HSE06 predicts that Co2PtSi2 (P4/mbm) (remark: doubtful: it includes the strain energy of another functional's geometry) has a formation energy of -0.3 eV atom⁻¹.
HSE06 predicts that a (010) slab of monoclinic LaInO₃ (lanthanum indate) (#11) (film thickness 4.1 Å) has a computed E_gap of 4.1 eV.
r2SCAN gives the monoclinic titanium vanadium carbide Ti₃V₂C₅(010) surface (#12) (film thickness 6.3 Å) a work function of 4.0 eV.
PBEsol+U predicts that strontium replacing yttrium in tetragonal yttrium disilicide (1/10 substitution) has a near-Fermi-level density of states (DOS, window half-width ≈ 0.4 eV) of 0.430 states/eV per atom.
HSE06 predicts that the tetragonal La-Sc compound La₄Sc(101) surface (#139) (film thickness 10.7 Å) (remark: doubtful: it includes the strain energy of another functional's geometry) has a surface energy σ of 0.9 J m⁻².
PBEsol gives molybdenum replacing ruthenium in tetragonal strontium ruthenium iridium silicide SrRuIrSi₂ (#119) (1/5 substitution) a ΔE_sub of 1.5 eV.
r2SCAN+D3(BJ) predicts that the cubic Sc-Pd-Au-Zn compound ScPdAuZn(110) surface (#216) (film thickness 13.5 Å) has a surface energy σ of 1.6 J m⁻².
r2SCAN predicts that Pd12Al3Cd (Im-3m) (remark: doubtful: the cell and its end members may not have kept one structure) has an energy of mixing ΔE_mix (reference states: Pd₃Cd and Pd₃Al, both in space group Pm3̄m) of 5.966 meV per atom.
r2SCAN gives monoclinic palladium platinum silicide Pd₃PtSi₈ (#12) an average volume per atom of 16 A^3/atom.
PBEsol predicts that a slab cut parallel to the (001) plane of W-Mo-Ir-Ag compound WMoIrAg (thickness: approx. 10 Å, indexing: ordered cell) has a work function of 4.3 eV.
PBEsol predicts that vanadium replacing niobium in monoclinic Ta-Nb-W-Co compound TaNbWCo₉ (#5) (1/4 substitution) (remark: doubtful: it relaxed to a cell whose proportions differ from the given one's by over 8%) has a near-Fermi-level density of states (DOS, window half-width ≈ 0.4 eV) of 0.933 states/eV per atom.
MS-PBEl predicts that cadmium replacing gallium (site 5 of 7) in monoclinic ordered Ga₀.₈₇₅Al₀.₁₂₅Sb (#8) (1/21 substitution) (remark: doubtful: it includes the strain energy of another functional's geometry) has a ΔE_sub of 0.5 eV.